Computed values

At the HSE06 on r²SCAN geometries level, an H atom (neighbours In at 1.78 Å (which has 3 O); nearest O at 2.73 and 2.77 Å) at an O vacancy holding one H (charge 0; as H on metal; the missing O was bonded to 4 In; nearest metals In at 2.1 Å, In at 2.2 Å, In at 2.6 Å, In at 2.7 Å and Ga at 3.6 Å) in a-InGaZnO₄ (low density, 5.53 g/cc) (remark: a learned potential made the glass; this form is never the stable one in HSE06) shows a local s spin magnetization inside the PAW sphere of 0.017 electrons.